{"compound": "am-InGaZnO4", "system": "O atom (bonded to 1 In and 3 Zn; 3.36 Å from the defect) at an O vacancy (charge +2; the missing O was bonded to 2 In and 2 Zn; nearest metals Zn at 2.2 Å, In at 2.4 Å, In at 2.4 Å, Ga at 3.0 Å and Zn at 3.5 Å)", "method": "LAK on r²SCAN geometries", "remark": "such values missed their lab check; a learned potential made the glass; includes a lasting rearrangement of the glass", "quadrupole coupling C_Q of ¹⁷O [MHz]": 3.82}
{"compound": "amorphous oxide with a metal composition of In:Ga:Zn = 3:1:2", "system": "O atom (bonded to 1 In and 2 Zn; to 2 In and 2 Zn without the defect; 1.99 Å from the defect) at interstitial H (charge -1; as a hydroxyl; nearest metals Zn at 2.3 Å, Zn at 2.5 Å, In at 2.8 Å, In at 2.8 Å and Zn at 2.9 Å)", "method": "HSE06 on r²SCAN geometries", "remark": "such values missed their lab check; a learned potential made the glass; it may ionize in a larger cell; metals trap two of the electrons, and in HSE06 such forms are almost never as stable as charge +1", "quadrupole coupling C_Q of ¹⁷O [MHz]": 2.91}
{"compound": "amorphous In-Ga-Zn oxide (In:Ga:Zn = 4:2:3)", "system": "O atom (bonded to 1 In and 3 Zn at 1.99 to 2.11 Å), defect-free, quenched sample 6", "method": "r2SCAN meta-GGA", "remark": "such values missed their lab check; a learned potential made the glass", "quadrupole coupling C_Q of ¹⁷O [MHz]": 1.65, "field-gradient asymmetry η": 0.74}
{"compound": "In-Zn-O in the amorphous phase (In:Zn at. ratio 1:2)", "system": "O atom (bonded to 1 In and 3 Zn at 1.93 to 2.14 Å), melt-quench model no. 2, without defects", "method": "HSE06 on r²SCAN geometries", "remark": "such values missed their lab check; a learned potential made the glass", "quadrupole coupling C_Q of ¹⁷O [MHz]": 3.16}
{"compound": "am-In2O3", "system": "O atom (bonded to 4 In at 2.11 to 2.18 Å), melt-quench model no. 1, without defects", "method": "LAK on r²SCAN geometries", "remark": "such values missed their lab check; a learned potential made the glass", "quadrupole coupling C_Q of ¹⁷O [MHz]": 2.73}
{"compound": "amorphous oxide with a metal composition of In:Ga:Zn = 2:1:3", "system": "O atom (bonded to 2 In, 1 Ga and 1 Zn at 1.90 to 2.17 Å), melt-quench model no. 2, without defects", "method": "r2SCAN meta-GGA", "remark": "such values missed their lab check; a learned potential made the glass", "quadrupole coupling C_Q of ¹⁷O [MHz]": -1.44, "field-gradient asymmetry η": 0.80}
{"compound": "In-Zn-O in the amorphous phase (In:Zn at. ratio 1:1)", "system": "O atom (bonded to 2 In and 2 Zn; 2.74 Å from the defect) at an O vacancy holding one H (charge -1; as H on metal; the missing O was bonded to 2 In and 1 Zn; nearest metals In at 1.6 Å, In at 1.8 Å, Zn at 2.3 Å, In at 3.2 Å and In at 3.3 Å)", "method": "r2SCAN meta-GGA", "remark": "such values missed their lab check; a learned potential made the glass; the structure isn't a minimum in HSE06; it may ionize in a larger cell; metals trap two of the electrons, and in HSE06 such forms are almost never as stable as charge +1", "quadrupole coupling C_Q of ¹⁷O [MHz]": 1.44, "field-gradient asymmetry η": 0.40}
{"compound": "amorphous In-Ga oxide (In:Ga = 1:1)", "system": "O atom (bonded to 1 In and 2 Ga; 3.09 Å from the defect) at an O vacancy holding one H (charge +1; as H on metal; the missing O was bonded to 1 In and 2 Ga; nearest metals Ga at 1.8 Å, In at 2.0 Å, Ga at 2.7 Å, Ga at 3.0 Å and In at 3.2 Å)", "method": "r2SCAN meta-GGA", "remark": "such values missed their lab check; a learned potential made the glass", "quadrupole coupling C_Q of ¹⁷O [MHz]": 5.67, "field-gradient asymmetry η": 0.56}